{"compound": "PdCu5(100) surface", "space_group": "No. 65", "system": "t_film = 5.5 Å", "method": "hybrid DFT (HSE06)", "calculated energy band gap [eV]": 0.00}